CrHf2NbN4 (I-4m2) / PET-OMat-S (machine-learned potential) / softest optical mode frequency at q = 0 (negative if unstable): 18.16 1/cm
TiPt2Si6 (P-3m1) / PET-OMat-S (machine-learned potential) / softest optical mode frequency at q = 0 (negative if unstable): 36.87 1/cm
vanadyl phosphate (P42/mbc), +1% uniaxial deformation along [001] / PBEsol / softest optical mode frequency at q = 0 (negative if unstable): 19.64 1/cm / average electronic part of the relative permittivity: 4.090 / n∞ (orientational average): 2.022 / birefringence n∥ − n⊥ relative to the optic axis: 0.189
Sc4SnAsTe2 (P2/m) / HSE06 / softest optical mode frequency at q = 0 (negative if unstable): 71.77 1/cm